Computed values

dhcp La (space group P63/mmc, no. 194), (0001) surface, thickness t = 15.2 Å
functional: WC
density of states within about 0.2 eV of the Fermi level: 1.705 states/eV per atom

WC-type MoN (space group P-6m2, no. 187), (11-20) surface, thickness t = 7.2 Å
functional: PBE
density of states within about 0.2 eV of the Fermi level: 0.673 states/eV per atom

MgZn2-type CaLi2, (10-10) surface, thickness t = 10.6 Å
functional: PBEsol
density of states within about 0.2 eV of the Fermi level: 0.768 states/eV per atom

orthorhombic vanadium tungsten silicide (VW2Si6) (space group Fmmm, no. 69)
functional: WC
density of states within about 0.2 eV of the Fermi level: 0.316 states/eV per atom